tantalum nitride (TaN) (P-62m), Ag impurity, rich limits set by the pure elements or spontaneous vacancies, ignoring other compounds by optB86b-vdW on r2SCAN geometries (remark: the same calculation in r2SCAN missed its lab check; may not be converged with the cell's size; this route is in doubt) -> Ta-rich equilibrium activation enthalpy of diffusion via V_Ta, with its most stable site as the zero of energy 6.87 eV, equilibrium activation energy Q for diffusion via Ta vacancies in the N-rich limit, measured from its lowest-energy site 4.19 eV
Ta2C (P-3m1), dissolved Cr, rich limits set by the pure elements or spontaneous vacancies, ignoring other compounds by RPBE on r2SCAN geometries (remark: the same calculation in r2SCAN missed its lab check) -> Ta-rich equilibrium activation enthalpy of diffusion via V_Ta, with its most stable site as the zero of energy 7.93 eV, equilibrium activation energy Q for diffusion via Ta vacancies in the C-rich limit, measured from its lowest-energy site 6.94 eV